crystal; space group; system; functional; remark; result
ionization equilibrium [Ce(C₄H₄O₆)(H₂O)₆]⁺ ⇌ H⁺ + [Ce(C₄H₄O₆)(OH)(H₂O)₅] in aqueous media; -; ligand, in any protonation state: L-tartrate; PBE0-D3(BJ)/SMD//B3LYP-D4 with no outer waters and a literature proton hydration energy; "the same calculation in ωB97M-V/SMD missed its lab check; the method's mean absolute error on like measurements is 4.1 log units"; pKa at 25 °C 10.7
[GaBr₂(H₂O)₄]⁺ cation in water; -; octahedral, singlet; B3LYP-D4/C-PCM with no outer waters; -; "O-H bond length of the most positive H 0.974 Å; zero-point energy 266.8 kJ/mol; coordination number of Ga 6"
Si2CN4; Aea2; Pd on C's site; r2SCAN with HSE06 band edges; such peaks were too low in GaN; emission peak if radiative (electron capture at charge 0) 2.16 eV
ZnO; -; Pd on the Zn site, charge +1, spin 3/2, about C3v symmetry; DD-PBE0 on HSE06 geometries; -; "net spin on all the O atoms 1.27 electrons; net spin on all the Pd atoms 1.69 electrons; net spin on all the Zn atoms 0.05 electrons"
atomic H adsorbed on Al-terminated RuAl(100) precovered with 20.5 H per nm²; -; 1.07 nm² cell; r2SCAN+rVV10//rev-vdW-DF2; the same calculation in rev-vdW-DF2 missed its lab check on clean surfaces; "formation energy (against H2(g)) 0.03 eV; change in adsorption energy from the clean surface (positive if weaker) 0.13 eV"
gas-phase protolysis Cu(P(CH3)3)(acac) + HCl → Cu(P(CH3)3)Cl + Hacac; -; Hacac: acetylacetone (enol), acac: acetylacetonate; PBE0-D3(BJ)//ωB97X-D3(BJ); the same calculation in ωB97M-V missed its lab check on activation energies; activation enthalpy at 298 K (from separated reactants, singlet path) -39.3 kJ/mol
O vacancy near the interface of m-HfO₂(001) on a-SiO₂; -; 0.8 Å into the monoclinic HfO2 from interface 2, total charge 0, reaction: among the atoms of the O vacancy + H2, a step that forms Hf-H; HISS; "one path at one site in one model; the start was held apart, and is no minimum; not checked against measurements"; reaction energy (final less initial state) -1.73 eV
amorphous InGaZnO₄ with 6.9 OH groups/nm²; -; "O atom (in C2H7OSn; bonded to H and Sn; accepting an H bond from O, donating an H bond to O) of the adsorbed product of the step O-SnMe3* + H2O → O-SnMe2(OH)* + CH4 (earlier: SnMe4 binds at O-H and loses Me as CH4), coverage 0.86 per nm²"; PBEsol ΔSCF on r2SCAN+rVV10 geometries; "its lab check passed, but had no case like this; one small patch, and a learned potential made the glass; the surface is metastable, as it has a lower form; the product may have lower forms"; "core-level O 1s binding energy (from the vacuum level of the adsorbate-free surface, calibrated to one measured line) 536.08 eV; core-level O 1s binding-energy shift (relative to the substrate's own line) 1.44 eV"
α-AlF3(01-12) with one added AlF3 unit; -; reaction Al* + 3 F* + 2 THF(g) → AlF3(THF)2(g) at the added Al atom (originally bonded to 5 F), 1.92 nm² cell; rev-vdW-DF2//r2SCAN+rVV10; not checked against measurements; overall reaction energy per atom removed 0.59 eV
bare GaN(10-10); -; C atom (bonded to 3 H, and to Ga of the surface) of intact adsorbed AlMe3, coverage 1.01 per nm²; r2SCAN+rVV10; "partly dissociated, with a bond stretched by over 18%; at best metastable, as a reacted form is lower"; "shortest bond length C-H 1.09 Å; longest bond length C-H 1.10 Å; bond length C-Ga (to the surface) 2.00 Å; height above the adsorbate-free surface's top heavy atom 2.0 Å"
Ta; Im-3m; Pd migration by the interstitial mechanism; optB86b-vdW on r2SCAN geometries; not checked against measurements; solution energy at the highest saddle (against bulk Pd) 3.68 eV
rhombohedral LaAlO₃; R3̄c, #167; Mn on the Al site, net spin 3 μB at charge +1 and 4 μB at charge 0; HISS; "a lower electronic state was found; the carrier changes its orbital on the way; such barriers missed their lab check, and real ones can be far lower"; "Marcus capture barrier (electron capture at charge +1) 0.63 eV; classical capture barrier from the configuration-coordinate curves (hole capture at charge 0) 0.36 eV; Marcus capture barrier (hole capture at charge 0) 0.26 eV"